Computed values

Crystal & Symmetry & Case & Theory & Remark & Result & experiment \\
\hline
Sb$_{2}$STe$_{2}$ & No. 8 & bromine replacing sulfur (3-fold site), 1 out of 6 & r2SCAN+D3(BJ) & doubtful & total spin moment per cell 0.334 μ_B; maximum site-projected spin moment 0.035 μ_B & - \\
SnGe$_{4}$Si$_{9}$ & No. 160 & - & GFN1-xTB (tight binding) & - & electronic density of states near the Fermi level (within about 0.4 eV) 0.117 states/eV per atom & - \\
moganite (SiO$_{2}$) & - & - & r2SCAN+D4 & - & theoretical width of the largest electronic gap close to E$_{F}$ 6.689 eV; theoretical highest occupied to lowest unoccupied eigenvalue gap 6.689 eV & SiO2 (phase not stated): band gap = 9.0 eV (300 K) \\
Mg$_{5}$ZnO$_{6}$ & No. 155 & - & HSEsol & - & theoretical width of the largest electronic gap close to E$_{F}$ 4.463 eV; theoretical highest occupied to lowest unoccupied eigenvalue gap 4.463 eV & - \\
Nb$_{3}$Bi & No. 223 & - & r²SCAN & - & electronic density of states near the Fermi level (within about 0.4 eV) 0.579 states/eV per atom & - \\
Ta$_{4}$C$_{2}$SbAs & No. 187 & (11$\bar{2}$0)-oriented surface, film thickness 8.3 Å & r²SCAN & - & vacuum work function 4.34 eV & - \\
Mg$_{5}$PdAl & No. 123 & neutral palladium-on-aluminum antisite defect, pure-element reservoirs, 56-atom supercell & PET-OMAD-S (machine-learned potential) & - & defect formation energy -1.19 eV & - \\
CsCaSbCl$_{6}$ & No. 149 & (11$\bar{2}$0)-oriented surface, film thickness 14.0 Å & optPBE-vdW & doubtful: it includes the strain energy of another functional's geometry & surface energy 0.27 J/m2 & - \\
SrPd$_{2}$Ga & No. 194 & - & SevenNet-l3i5 (machine-learned potential) & - & elastic stiffness c44 16.29 GPa; VRH Poisson's ratio 0.349; polycrystalline longitudinal elastic wave velocity v$_{l}$ 3.573 km s⁻¹; speed of sound (shear waves, polycrystal) 1.720 km s⁻¹; elastic Debye temperature θ$_{D}$ 204.6 K & - \\
ZrNiCuSi$_{2}$ & No. 119 & (100)-oriented surface, film thickness 3.7 Å & PBEsol & - & electronic density of states near the Fermi level (within about 0.2 eV) 0.624 states/eV per atom & - \\
NbRuP & No. 62 & (001)-oriented surface, film thickness 7.1 Å & BEEF-vdW & - & electronic density of states near the Fermi level (within about 0.2 eV) 0.852 states/eV per atom & - \\
ScIn$_{3}$GaN$_{5}$ & No. 160 & - & r2SCAN+D3(BJ) & - & theoretical width of the largest electronic gap close to E$_{F}$ 0.765 eV; theoretical highest occupied to lowest unoccupied eigenvalue gap 0.765 eV & - \\
SrHf$_{3}$As$_{4}$ & No. 194 & titanium replacing hafnium (site 2 of 2), 1 out of 18 & HSE06 & doubtful: it includes the strain energy of another functional's geometry & energy of substitution 0.59 eV & - \\
CoPtCu$_{4}$ & No. 164 & (10$\bar{1}$0)-oriented surface, film thickness 6.7 Å & HSE12s & - & vacuum work function 4.55 eV & - \\
HfTi$_{2}$S$_{6}$ & No. 12 & - & r2SCAN+D3(BJ) & - & volume per atom 20.1 Å3/atom & - \\
NbRuAu & Cmcm & (100) surface, 4.6 Å film & r²SCAN & - & electronic density of states near the Fermi level (within about 0.2 eV) 0.871 states/eV per atom & - \\
LiNbO3-type MgTiO$_{3}$ & - & iridium replacing magnesium, 1 out of 8 & HSE06 & - & theoretical width of the largest electronic gap close to E$_{F}$ 2.875 eV; theoretical highest occupied to lowest unoccupied eigenvalue gap 0.000 eV; total spin moment per cell 1 μ_B; maximum site-projected spin moment 0.142 μ_B & undoped MgTiO3 (geikielite, R-3): band gap = 3.7 eV \\
Ca$_{2}$BiF & No. 14 & (001)-oriented surface, film thickness 6.9 Å & HISS & - & valence band maximum below the vacuum level 3.87 eV & - \\
NdTe & - & slab cut parallel to the (001) plane, thickness ≈ 10 Å, Mn substituted for the outermost Nd & r²SCAN & - & vacuum work function 4.20 eV & - \\
ThRh2B2C & I4/mmm & (100) surface, 5.8 Å film & r²SCAN & - & mean nearest-neighbour distance 1.910 Å; film thickness t from the outermost nuclear positions 3.814 Å; minimum distance between any two atoms 1.469 Å & - \\
Hf3Zr2S8Te2 & Cm & sheet, 1 layer & HSE12 & - & theoretical VBM–CBM gap 0.82 eV & - \\
RbAgI$_{2}$ & No. 119 & (100)-oriented surface, film thickness 9.0 Å & r2SCAN+SOC & doubtful: it includes the strain energy of another functional's geometry & surface energy 0.16 J/m2 & - \\
SnZnSSe & P3m1 & sheet, 2 layers & LDA & - & harmonic mean of the directional hole effective masses 1.672 m_0 & - \\
Sc$_{2}$SbAsSTe$_{5}$ & - & freestanding sheet & LDA & doubtful: it includes the strain energy of another functional's geometry & mixing enthalpy ΔH$_{mix}$ with respect to Sc$_{2}$Sb$_{2}$STe$_{5}$ and Sc$_{2}$As$_{2}$STe$_{5}$ in the same 2D structure 8.805 meV per atom & - \\
NbPt2 & Immm & Ga substituting for Pt, 1 in 18 & r2SCAN+SOC & - & electronic density of states near the Fermi level (within about 0.4 eV) 0.514 states/eV per atom & - \\
Na$_{2}$ZnSnS$_{4}$ & No. 121 & - & PBEsol & - & average high-frequency dielectric constant 4.704; directionally averaged long-wavelength refractive index 2.169 & - \\
Ta$_{4}$WRu$_{3}$ & No. 139 & neutral tungsten monovacancy, 32-atom supercell & r²SCAN & - & electronic density of states near the Fermi level (within about 0.4 eV) 0.736 states/eV per atom & - \\
VWMoRu & No. 216 & (110)-oriented surface, film thickness 6.5 Å & HSE06 & doubtful: it includes the strain energy of another functional's geometry & surface energy 3.11 J/m2 & - \\
β-KP$_{2}$BiSe$_{6}$ & - & neutral selenium-on-bismuth antisite defect, 40-atom supercell & LDA & - & total spin moment per cell 1 μ_B; maximum site-projected spin moment 0.361 μ_B & - \\
Sc15Mo3N16F2 & C2 & middle pair & r²SCAN & - & minimum F–F separation 4.417 Å & - \\
In$_{7}$GaSe$_{8}$ & No. 160 & - & vdW-DF & - & ΔH$_{f}$ -0.58 eV/atom & - \\
D022 WNi$_{3}$ & - & - & MACE-MPA-0 (machine-learned potential) & - & elastic stiffness c44 141.9 GPa; VRH Poisson's ratio 0.313; polycrystalline longitudinal elastic wave velocity v$_{l}$ 5.665 km s⁻¹; speed of sound (shear waves, polycrystal) 2.956 km s⁻¹; elastic Debye temperature θ$_{D}$ 429.5 K & - \\